Computed values

HSEsol run on LiAg₇Mg₁₆Ga₈Te₃₂ [I4̄2m] finished: calculated band gap = 2.18 eV
DFT-r2SCAN run on Fe₂CoPt₄Cu [P4mm] finished: bulk modulus K = 220 GPa
the study of adsorption in HSE06+D4 (starting from r2SCAN's structures) run on Ti₃N₂H (101̄2) surface [P3̄m1] finished: HSE06-D4 adsorption energy of OH = -2.01 eV, Cl adsorption energy (HSE06+D4) = -2.65 eV, E_ads(Cl) − E_ads(OH) (HSE06+D4) = -0.64 eV
DFT-r2SCAN run on Ba₅Sb₂O₂ [Ima2] finished: r2SCAN electronic dielectric constant = 6.79
DFT-r2SCAN run on ZrRu₃O₈ [Immm] (remark: the magnetic order is undecided) finished: net magnetic moment μ = 0.16 μB per atom
DFT-r2SCAN run on CaCu2Ge2 [I4/mmm], (104) surface finished: surface formation energy = 1.03 J m⁻²
DFT-HSE06 run on Nd₂SiS [Cmcm] (remark: 4f levels left out) finished: calculated band gap = 0.00 eV
r2SCANh run on ScInTe2 [R-3m] finished: net magnetic moment μ = 0.00 μB per atom
DFT-r2SCAN run on Ti₃VMo (1 1 2) surface [P2₁/m] finished: work function Φ = 4.51 eV
DFT-r2SCAN run on Ba₃SnN [P6₃/mmc], neutral vacancy on the N sublattice finished: M_tot(with vacancy) − M_tot(pristine) = -4.82 Bohr magnetons
r2SCANh run on Ca2CuZn2P3 [P63/mmc] finished: net magnetic moment μ = 0.00 μB per atom
DFT-r2SCAN run on Mn₃Fe (0 1 3) surface [Pmmm] finished: work function Φ = 4.11 eV